Computed values

Task: estimate the r2SCAN+U result for orthorhombic Ra<sub>2</sub>U<sub>2</sub>O<sub>7</sub> in Imma.
Answer: ΔH<sub>f</sub> -3.47 eV per atom

Q: What does r2SCAN give for Sc4Rh2CuAu in R-3m?
A: The ΔH<sub>f</sub> is -0.78 eV per atom.

Q: What does r2SCAN+U give for K2NiNp3O12 in P-1?
A: The ΔH<sub>f</sub> is -2.41 eV per atom.

Q: What does r2SCAN+rVV10 give for orthorhombic C<sub>7</sub>H<sub>5</sub>N<sub>5</sub>O<sub>3</sub> in Pnma?
A: The ΔH<sub>f</sub> is 0.01 eV per atom.

Q: What does r2SCAN give for orthorhombic CaIrInSn in Cmc2<sub>1</sub>?
A: The ΔH<sub>f</sub> is -0.61 eV per atom.

Task: estimate the r2SCAN result for monoclinic ThGeN in P2<sub>1</sub>/m.
Answer: ΔH<sub>f</sub> -1.31 eV per atom

Q: What does r2SCAN give for orthorhombic ErRhGe in Pnma?
A: The ΔH<sub>f</sub> is -1.08 eV per atom.

Q: What does r2SCAN give for monoclinic Ac<sub>2</sub>Fe<sub>2</sub>Ge<sub>2</sub>C in C2/m?
A: The ΔH<sub>f</sub> is -0.45 eV per atom.

Q: What does r2SCAN give for hexagonal ScPt<sub>2</sub>B in P6<sub>2</sub>22?
A: The ΔH<sub>f</sub> is -1.01 eV per atom.

Task: estimate the r2SCAN+U result for FrFeF3 in C2/m.
Answer: ΔH<sub>f</sub> -2.71 eV per atom

Q: What does r2SCAN+rVV10 give for Sr2MgIr in R3m?
A: The ΔH<sub>f</sub> is -0.16 eV per atom.

Task: estimate the r2SCAN+rVV10 result for C9H13ClO4 in P21.
Answer: ΔH<sub>f</sub> -0.40 eV per atom

Q: What does r2SCAN+rVV10 give for CsUSeS in R3m?
A: The ΔH<sub>f</sub> is -1.67 eV per atom.

Task: estimate the r2SCAN result for cubic TaNb<sub>2</sub>Ru in F-43m.
Answer: ΔH<sub>f</sub> -0.26 eV per atom

Task: estimate the r2SCAN result for rhombohedral FeSc<sub>7</sub>Cl<sub>12</sub> in R-3.
Answer: ΔH<sub>f</sub> -2.03 eV per atom

Task: estimate the r2SCAN+rVV10 result for monoclinic Ag<sub>3</sub>AuCl<sub>8</sub> in C2/m.
Answer: ΔH<sub>f</sub> -0.56 eV per atom

Q: What does r2SCAN+U give for orthorhombic Tl<sub>2</sub>SrMnF<sub>6</sub> in Pmmn?
A: The ΔH<sub>f</sub> is -2.89 eV per atom.

Q: What does r2SCAN give for cubic Yb<sub>6</sub>Mn<sub>23</sub> in Fm-3m?
A: The ΔH<sub>f</sub> is -0.07 eV per atom.

Task: estimate the r2SCAN result for monoclinic Mg<sub>6</sub>Ga<sub>5</sub> in C2/m.
Answer: ΔH<sub>f</sub> -0.04 eV per atom

Q: What does r2SCAN give for monoclinic sodium aluminum molybdate (NaAlMo<sub>2</sub>O<sub>8</sub>) in C2/c?
A: The ΔH<sub>f</sub> is -2.40 eV per atom.

Q: What does r2SCAN give for cubic Y<sub>6</sub>MgIn in Pm-3?
A: The ΔH<sub>f</sub> is -0.11 eV per atom.

Task: estimate the r2SCAN result for orthorhombic Ba<sub>2</sub>PaO<sub>4</sub> in Pbam.
Answer: ΔH<sub>f</sub> -3.33 eV per atom

Q: What does r2SCAN+rVV10 give for tetragonal C<sub>8</sub>H<sub>24</sub>Ge<sub>4</sub>MnN<sub>2</sub>S<sub>10</sub> in I-4?
A: The ΔH<sub>f</sub> is -0.28 eV per atom.

Q: What does r2SCAN+rVV10 give for γ-zinc chloride?
A: The ΔH<sub>f</sub> is -1.42 eV per atom.
Experimentally, ZnCl2 (tetragonal) has a formation enthalpy of -415.1 kJ/mol (298 K).

Task: estimate the r2SCAN result for monoclinic Sc<sub>4</sub>Ni<sub>3</sub>Cu<sub>2</sub> in C2/m.
Answer: ΔH<sub>f</sub> -0.30 eV per atom

Task: estimate the r2SCAN+U result for orthorhombic Sr<sub>6</sub>Mn<sub>3</sub>RuO<sub>14</sub> in Amm2.
Answer: ΔH<sub>f</sub> -2.58 eV per atom

Task: estimate the r2SCAN+rVV10 result for orthorhombic Na<sub>3</sub>BaYb<sub>2</sub>BiSb<sub>2</sub> in Amm2.
Answer: ΔH<sub>f</sub> -0.89 eV per atom

Task: estimate the r2SCAN result for Li8YO6 in R-3.
Answer: ΔH<sub>f</sub> -2.15 eV per atom

Q: What does r2SCAN give for tetragonal Sr<sub>2</sub>Zn<sub>3</sub>In<sub>4</sub>Ga in P-4m2?
A: The ΔH<sub>f</sub> is -0.39 eV per atom.

Task: estimate the r2SCAN result for rhombohedral Y<sub>3</sub>Pd<sub>8</sub>Ag in R3m.
Answer: ΔH<sub>f</sub> -0.72 eV per atom

Task: estimate the r2SCAN+rVV10 result for monoclinic MgCd<sub>2</sub>Br<sub>6</sub> in C2/m.
Answer: ΔH<sub>f</sub> -1.26 eV per atom

Q: What does r2SCAN+rVV10 give for tetragonal K<sub>2</sub>CaCdAs<sub>2</sub> in P-4m2?
A: The ΔH<sub>f</sub> is -0.84 eV per atom.